crystal, space group, method, ΔEf [eV/atom]
Ga2Zr5N3, R-3m, DFT (PBE), -1.27